DFT results

Q: What does r2SCAN+U give for tetragonal CeMn₂UO₈ [I-4]?
A: The E_VBM − E_VBM(opposite spin) is 0.84 eV and the opposite-spin conduction band edge above the CBM is 0.82 eV.

Q: What does r2SCAN+U give for monoclinic Tl₂UCl₆ [P2₁/c]?
A: The E_VBM − E_VBM(opposite spin) is 1.13 eV and the opposite-spin conduction band edge above the CBM is 0.88 eV.

Q: What does r2SCAN+U give for monoclinic BaZnVF₇ [P2₁/c]?
A: The E_VBM − E_VBM(opposite spin) is 2.16 eV and the opposite-spin conduction band edge above the CBM is 1.24 eV.

Q: What does r2SCAN+rVV10 give for RbPuGeSe3 [P21/m]?
A: The E_VBM − E_VBM(opposite spin) is 0.67 eV and the opposite-spin conduction band edge above the CBM is 0.02 eV.

Q: What does r2SCAN+U give for rhombohedral CdCrF₆ [R-3]?
A: The E_VBM − E_VBM(opposite spin) is 1.28 eV and the opposite-spin conduction band edge above the CBM is 1.54 eV.

Q: What does r2SCAN+rVV10 give for triclinic C₁₆H₃₀N₂NiO₁₀ [P-1]?
A: The E_VBM − E_VBM(opposite spin) is 0.16 eV and the opposite-spin conduction band edge above the CBM is 0.49 eV.

Task: estimate the r2SCAN+rVV10 result for triclinic CoOs(NH₃)₆(SCN)₆ [P-1].
Answer: E_VBM − E_VBM(opposite spin) 0.18 eV and opposite-spin conduction band edge above the CBM 1.68 eV

Task: estimate the r2SCAN+U result for triclinic Mn₂(CO₃)₃ [P1].
Answer: E_VBM − E_VBM(opposite spin) 0.89 eV and opposite-spin conduction band edge above the CBM 0.35 eV

Q: What does r2SCAN+U give for monoclinic BaCaMoF₇ [P2₁/c]?
A: The E_VBM − E_VBM(opposite spin) is 2.50 eV and the opposite-spin conduction band edge above the CBM is 0.00 eV.

Q: What does r2SCAN+U+rVV10 give for monoclinic MnGa₂I₂Cl₆ [C2/m]?
A: The E_VBM − E_VBM(opposite spin) is 0.01 eV and the opposite-spin conduction band edge above the CBM is 0.17 eV.

Task: estimate the DFT-r2SCAN result for orthorhombic K₂ReF₈ [Pnma].
Answer: E_VBM − E_VBM(opposite spin) 2.14 eV and opposite-spin conduction band edge above the CBM 0.82 eV

Q: What does r2SCAN+U give for calcite-type CrBO₃?
A: The E_VBM − E_VBM(opposite spin) is 1.11 eV and the opposite-spin conduction band edge above the CBM is 0.66 eV.

Q: What does r2SCAN+U give for ZnCr(BO3)2 [R-3]?
A: The E_VBM − E_VBM(opposite spin) is 0.38 eV and the opposite-spin conduction band edge above the CBM is 2.25 eV.

Task: estimate the r2SCAN+U result for CeMn3Cr4O12 [Im-3].
Answer: E_VBM − E_VBM(opposite spin) 0.95 eV and opposite-spin conduction band edge above the CBM 0.94 eV

Task: estimate the r2SCAN+U result for monoclinic Na₃Y₂CrO₆ [C2/m].
Answer: E_VBM − E_VBM(opposite spin) 0.99 eV and opposite-spin conduction band edge above the CBM 0.50 eV

Task: estimate the r2SCAN+U result for monoclinic K₃Np(PO₄)₂ [P2₁/m].
Answer: E_VBM − E_VBM(opposite spin) 2.43 eV and opposite-spin conduction band edge above the CBM 0.59 eV